Calculated properties

MnFeSi2 (space group Fm-3m) | r2SCAN+DMFT at 600 K with a fixed double counting, paramagnetic, from the conductivity under 0.5 eV | ħω_p (DMFT, σ(ω) integrated from 0 to 0.5 eV) 5.01 eV
Sm6RuO12 (space group R-3) | r2SCAN | G-modulus 64 GPa | E-modulus 167 GPa
SrAg2GeSe4 (space group I222), (1 0 0) slab | r2SCAN | γ_surf 0.3 J m-2
Mn2Ga2Ge (space group C2/m) | r2SCAN | magnetization M 0.0 μB/atom
CsBaBr3 (space group R3c), (10-14) surface | r2SCAN+rVV10 | γ_surf 0.3 J m-2
Zn2Ge3O8 (space group P4332), temperature: 300 | Boltzmann equation in PBEsol | PBEsol-BTE ⟨κ_lat⟩ at room temperature 10.20 W/(m K) | smallest principal value of the PBEsol BTE lattice thermal conductivity tensor at room temperature 10.20 W/(m K) | PBEsol-BTE phonon thermal conductivity anisotropy factor (maximum/minimum) at room temperature 1.00 | average fractional linewidth Γ/ω at room temperature from the phonon BTE with PBEsol force constants 1.47 % | ratio of off-diagonal to total phonon thermal conductivity at room temperature in a PBEsol BTE calculation 4.79 %
brezinaite (Cr3S4) (space group C2/m) | r2SCAN | magnetization M 0.0 μB/atom
Ge4SbTe5 (space group Immm) | r2SCAN+rVV10 | plasma frequency anisotropy ωp,mid/ωp,max along the principal axes 0.96 | flat-surface absorptance averaged over the solar spectrum 21 % | visible light transmission (VLT) at 200 nm film thickness 0.00 % | −ε′/ε″ (555 nm) 1.13 | optical reflectivity at a wavelength of 555 nm 80 % | 555 nm reflectivity contrast between light polarizations 2 points